## indium gallium oxide (amorphous, 2 In per 1 Ga), metal with a share of the trapped electrons at interstitial H (charge -1; with two electrons trapped on metals)
HSE06 ΔSCF on r2SCAN geometries results
remark: not checked against measurements; a learned potential made the glass; without the cell's charged background, about 0.2 eV higher per unit of positive charge; some sites may ionize in a larger cell; some sites aren't minima in HSE06; some sites include a lasting rearrangement of the glass; most sites are probably less stable than at charge +1
average In 3d binding energy shift for 48 sites occupied by In, with respect to the In average in the defect-free film: -0.49 eV
In 3d XPS binding-energy shift from the element's average in the defect-free film (lowest of 48 sites occupied by In): -1.34 eV
Eb(In 3d, highest of 48 In sites) − Eb(In 3d, defect-free film mean): 0.10 eV
average In 3d binding energy shift of the 8 In atoms coordinated by 3 O, with respect to the In average in the defect-free film: -0.61 eV
average In 3d binding energy shift of the 27 In atoms coordinated by 4 O, with respect to the In average in the defect-free film: -0.47 eV
average In 3d binding energy shift of the 12 In atoms coordinated by 5 O, with respect to the In average in the defect-free film: -0.44 eV

## amorphous-phase InGaZnO4, metal atom (of those within 4 Å) whose 1s level changes most at interstitial H (charge +1)
LAK ΔSCF on r2SCAN geometries results
remark: not checked against measurements; a learned potential made the glass; without the cell's charged background, about 0.2 eV higher per unit of positive charge; some sites include a lasting rearrangement of the glass
In 3d XPS binding-energy shift from the element's average in the defect-free film (lowest of 13 sites occupied by In): -0.63 eV
Eb(In 3d, highest of 13 In sites) − Eb(In 3d, defect-free film mean): 0.63 eV
average In 3d binding energy shift of the 6 In atoms coordinated by 6 O, with respect to the In average in the defect-free film: -0.11 eV

## indium zinc oxide (amorphous, 1 In per 1 Zn), In atom (neighbours O at 2.09, 2.13, 2.13, 2.17 and 2.24 Å; nearest metal Zn at 2.89 Å), quenched, defect-free, sample ID 7
LAK ΔSCF on r2SCAN geometries results
remark: not checked against measurements; a learned potential made the glass
In 3d XPS binding energy shift vs. the mean over In atoms in the defect-free film: -0.27 eV

## a-InGaZnO (In:Ga:Zn = 2:3:1), In atom (with a share of the trapped electrons; neighbours O at 2.13, 2.16, 2.41 and 2.50 Å; nearest metal In at 2.92 Å; 2.57 Å from the defect) at interstitial H (charge -1; as a hydroxyl; nearest metals Ga at 2.4 Å, Ga at 2.5 Å, In at 2.6 Å, Ga at 2.7 Å and In at 2.9 Å)
HSE06 ΔSCF on r2SCAN geometries results
remark: not checked against measurements; a learned potential made the glass; it may ionize in a larger cell; metals trap two of the electrons, and in HSE06 such forms are almost never as stable as charge +1; without the cell's charged background, about 0.2 eV higher per unit of positive charge
In 3d XPS binding energy shift vs. the mean over In atoms in the defect-free film: -0.68 eV

## amorphous-phase In2O3, In atom (neighbours O at 2.08, 2.14, 2.26, 2.29 and 2.32 Å; H at 1.85 Å; nearest metal In at 3.04 Å; 1.85 Å from the defect) at an O vacancy holding one H (charge -1; as H on metal; the missing O was bonded to 4 In; nearest metals In at 1.9 Å, In at 2.2 Å, In at 2.4 Å, In at 2.4 Å and In at 3.4 Å)
HSE06 ΔSCF on r2SCAN geometries results
remark: not checked against measurements; a learned potential made the glass; it may ionize in a larger cell; metals trap two of the electrons, and in HSE06 such forms are almost never as stable as charge +1; includes a lasting rearrangement of the glass; without the cell's charged background, about 0.2 eV higher per unit of positive charge
In 3d XPS binding energy shift vs. the mean over In atoms in the defect-free film: -0.32 eV

## amorphous In-Ga oxide (In:Ga = 3:1), In atom (neighbours O at 2.10, 2.13, 2.21, 2.24, 2.26 and 2.28 Å; nearest metal In at 3.12 Å), defect-free, quenched sample 5
HSE06 ΔSCF on r2SCAN geometries results
remark: not checked against measurements; a learned potential made the glass
In 3d XPS binding energy shift vs. the mean over In atoms in the defect-free film: 0.04 eV

## amorphous In-Zn oxide (In:Zn = 1:2), In atom (with a share of the trapped electrons; neighbours O at 2.14, 2.16, 2.27 and 2.35 Å; nearest metal Zn at 2.67 Å; 1.74 Å from the defect) at an O vacancy (charge 0; the missing O was bonded to 2 In and 1 Zn; nearest metals Zn at 1.6 Å, In at 1.7 Å, In at 1.8 Å, In at 3.3 Å and Zn at 3.6 Å)
HSE06 ΔSCF on r2SCAN geometries results
remark: not checked against measurements; a learned potential made the glass
In 3d XPS binding energy shift vs. the mean over In atoms in the defect-free film: -0.02 eV

## indium zinc oxide (amorphous, 2 In per 1 Zn), In atom (neighbours O at 2.08, 2.12, 2.15 and 2.15 Å; H at 1.85 Å; nearest metal Zn at 3.13 Å; 1.85 Å from the defect) at an O vacancy holding two H (charge 0; as two H on metals; the missing O was bonded to 2 In and 2 Zn; nearest metals Zn at 2.1 Å, In at 2.3 Å, In at 2.5 Å, In at 3.0 Å and Zn at 3.3 Å)
HSE06 ΔSCF on r2SCAN geometries results
remark: not checked against measurements; a learned potential made the glass; includes a lasting rearrangement of the glass
In 3d XPS binding energy shift vs. the mean over In atoms in the defect-free film: 0.05 eV

## amorphous SiO2/amorphous InGaZnO4 heterostructure, In atom (bonded to 4 O at 2.12 to 2.18 Å and 1 N at 2.14 Å; bonded to the added N; 0.9 Å into the amorphous InGaZnO4 from the interface) at an O vacancy with added NH (charge 0; 1.6 Å into the amorphous InGaZnO4 from the interface) in a stack
HSE06 ΔSCF results
remark: atoms' shifts narrowly missed their lab check; one small model of the interface
core-level shift (CLS) of In 3d from its mean binding energy inside the pristine (defect-free) amorphous InGaZnO4: 0.81 eV

## a-InGaZnO (In:Ga:Zn = 3:2:1), In atom (with a share of the trapped electrons; neighbours O at 2.15, 2.25, 2.37 and 2.55 Å; nearest metal In at 3.16 Å; 2.63 Å from the defect) at interstitial H (charge -1; as a hydroxyl; nearest metals In at 2.6 Å, Ga at 2.6 Å, In at 2.6 Å, In at 2.6 Å and Ga at 2.9 Å)
LAK ΔSCF on r2SCAN geometries results
remark: not checked against measurements; a learned potential made the glass; it may ionize in a larger cell; metals trap two of the electrons, and in HSE06 such forms are almost never as stable as charge +1; without the cell's charged background, about 0.2 eV higher per unit of positive charge
In 3d XPS binding energy shift vs. the mean over In atoms in the defect-free film: -0.70 eV